## N on O's site with added H near the interface of amorphous Al2O3 on amorphous InGaZn4O7, 6.4 Å into the amorphous InGaZn4O7 from interface 1
TASK results
remark: one site in one model; the glass itself may hold the carrier; includes a wider rearrangement of the stack; the same calculation in HSE06 missed its lab check
(+5/+3) charge transition level above the VBM of amorphous InGaZn₄O₇: 0.04 eV
(+3/0) charge transition level above the VBM of amorphous InGaZn₄O₇: 0.22 eV